PBEsol predicts that SnGeSiO6 [#149] (-1.5% biaxial strain in the (0001) plane) has a strain-induced change in total energy of 6.818 meV/atom and an average of the two in-plane principal stresses (tension taken as positive) of -7.666 GPa. HSE06 predicts that Ga2Si2O7 [#12] has an average volume per atom of 10.4 Å3/atom. optB88-vdW gives HfInSeS [#160] an average volume per atom of 24.9 Å3/atom. SevenNet-0 (machine-learned potential) predicts that Ca2SeF2 [#164] has an average volume per atom of 19.0 Å3/atom. r²SCAN gives Ti2CuAl5 [Cmmm] an electron-phonon resistivity at 300 K of 9.5 μΩ·cm. PBEsol predicts that Rb2Li2HfSe4 [#21] has an average volume per atom of 28.9 Å3/atom. SevenNet-0 (machine-learned potential) gives In2GaAl2N5 [R3m] a C44 of 62.87 GPa, a VRH Poisson's ratio of 0.300, an estimated Vickers hardness (empirical correlation) of 11.34 GPa, a longitudinal wave velocity of the polycrystalline aggregate of 6.957 km s⁻¹, a transverse sound velocity v_t of the polycrystalline aggregate of 3.721 km s⁻¹ and a θ_D from elastic constants of 526.7 K. PET-OMat-S (machine-learned potential) gives IrNiCu [#107] (at 2.5 GPa) (remark: without LO-TO splitting) a highest-frequency Γ mode without LO–TO splitting of 258 cm⁻¹. M06-SX predicts that Si2Sb2TeSe5 [#1] (at 1 GPa) has a calculated energy gap of 1.16 eV. PBEsol predicts that ZnZrF6 [#148] (+1.6% uniaxial strain along [0001], other dimensions held) has a lowest ω_opt(Γ) (< 0 if imaginary) of 30.02 cm⁻¹, a direction-averaged optical dielectric constant of 2.223, a long-wavelength index of refraction (isotropic average) of 1.491 and a birefringence (n_e − n_o) of 0.006. SevenNet-0 (machine-learned potential) predicts that AuInSSe [I212121] (remark: without LO-TO splitting) has a highest-frequency Γ mode without LO–TO splitting of 267 cm⁻¹. EAM (force field) predicts that Mo2Co [#140] has an average volume per atom of 14.3 Å3/atom. MACE-MPA-0 (machine-learned potential) predicts that CoPt2 [#71] has an average volume per atom of 14.3 Å3/atom. r²SCAN gives CaMoAsO6 [#149] a crystal density of 4.582 g/cm³, a mean NN distance of 1.918 angstrom, an a of 5.079 angstrom, a c lattice constant of 4.979 angstrom and an average of the 6 shortest interatomic distances from the Ca site of 2.414 angstrom. LDA predicts that MnZnSe2 [P-4m2] (remark: not the ground state) has a ΔE_f of -0.20 eV atom⁻¹. r2SCAN+D3(BJ) gives Pt5In [#189] a DOS within ~0.2 eV of E_F of 1.007 states/eV per atom. PBEsol predicts that Cd3Mn2SeTe4 [I-4m2] (on the lattice of Cd3Zn2SeTe4) has a lowest ω_opt(Γ) (< 0 if imaginary) of 26.10 cm⁻¹. PBEsol predicts that Mg4Ta2O9 [#176] has an isotropic shear modulus μ (Hill approximation) of 66.07 GPa, a VRH Young's modulus of 169.0 GPa, a C11 of 272.5 GPa, a C12 of 114.5 GPa and a C13 of 58.73 GPa. PET-OMAD-S (machine-learned potential) predicts that Ag2GaBS4 [#82] has a B_0 of 82 GPa. r²SCAN predicts that Sr2LaSbO6 [#12] has a calculated energy gap of 4.46 eV. MACE-MPA-0 (machine-learned potential) predicts that SrAg2Al [#160] has a B_0 of 36 GPa. r2SCAN+rVV10 predicts that ordered Ga0.75Al0.25N [#160] (+0.8% uniaxial strain along [11-20]) has an average volume per atom of 11.1 Å3/atom. CAM-B3LYP gives AgGa3As2Se2 [#115] (+2.4% biaxial strain in the (110) plane) a calculated minimum direct band gap of 3.045 eV, a strain-induced change in total energy of 8.063 meV/atom and an average of the two in-plane principal stresses (tension taken as positive) of 2.179 GPa. rSCAN gives Ga3AlPBi3 [Amm2] a DOS within ~0.2 eV of E_F of 0.080 states/eV per atom.